Computed values

r²SCAN predicts that PbPuO4 (Pbcm) has a net spin moment of 0.33 μB per atom.

r²SCAN predicts that monoclinic Sr₃LaC₂N₄F₅ (Cm) has an elastic stiffness C11 of 131 GPa, an elastic stiffness C12 of 52.9 GPa, an elastic stiffness C13 of 49.7 GPa, an elastic stiffness C22 of 140 GPa, an elastic stiffness C23 of 74.6 GPa and an elastic stiffness C33 of 124 GPa.

r²SCAN gives tetragonal yttrium magnesium platinum germanide (Y₂MgPt₄Ge₃) (P4̄m2) a CIELAB lightness L* of 71, a color coordinate a* of 1, a colour coordinate b* of 5 and a chroma in the CIE L*a*b* colour space of 5.

r²SCAN gives monoclinic silver gold fluoride (AgAu₂F₈) (P2₁/c) a 4d orbital population per Ag atom (occupied states) of 9.3, a centre of gravity of the occupied Ag 4d states with respect to the top of the valence band of -2.25 eV, a 5d orbital population per Au atom (occupied states) of 8.6, a centre of gravity of the occupied Au 5d states with respect to the top of the valence band of -2.95 eV, a 2p orbital population per F atom (occupied states) of 5.6 and a centre of gravity of the occupied F 2p states with respect to the top of the valence band of -3.26 eV.

r²SCAN+rVV10 gives Rb2ZnCl4 (Pnma) a density of states effective mass for electrons of 0.43 m_0, an effective density of states in the conduction band at 300 K of 7.2e+18 per cm³, a gap to the next-higher conduction band of 0.81 eV, an effective hole mass of 1.6 m_0, a hole density-of-states effective mass of 3.2 m_0 and a valence band effective density of states Nv at 300 K of 1.4e+20 per cm³.

r²SCAN predicts that tetragonal strontium calcium platinum antimonide (Sr₂CaPt₄Sb₃) (P4̄m2) has a 5d orbital population per Pt atom (occupied states) of 9.3, a centre of gravity of the occupied Pt 5d states with respect to the Fermi energy of -3.37 eV, a 5s orbital population per Sb atom (occupied states) of 1.7, a centre of gravity of the occupied Sb 5s states with respect to the Fermi energy of -10.15 eV, a 5p orbital population per Sb atom (occupied states) of 3.8 and a centre of gravity of the occupied Sb 5p states with respect to the Fermi energy of -3.77 eV.

r²SCAN gives cubic intermetallic YScIrZn (F4̄3m) a mean Bader atomic volume of yttrium of 14.4 Å3, a mean Bader atomic volume of scandium of 11.4 Å3, a mean Bader atomic volume of iridium of 30.9 Å3 and a mean Bader atomic volume of zinc of 20.1 Å3.

r²SCAN+U gives cubic scandium chromium oxide (ScCrO₃) (P2₁3) a compression modulus of 203 GPa.